formula; symmetry; functional; electron effective mass [m_e]
LaFe4Cm3O12; Pm, monoclinic; r2SCAN+U; 11.00
ZnAlAsS; R3m, rhombohedral; r²SCAN; 0.21
Cs2YScTe4; P2/m, monoclinic; r2SCAN+rVV10; 0.61
AgCoS2; P63/mmc, hexagonal; r²SCAN; 0.46
Rb3NaCr2Br9; P-3m1; r2SCAN+U+rVV10; 0.55
C8H12Cd2O11; P-1, triclinic; r2SCAN+rVV10; 7.00
BaAuPuTe3; Cmcm; r2SCAN+rVV10; 7.00
MgZnIn2F6; Fm-3m; r²SCAN; 0.45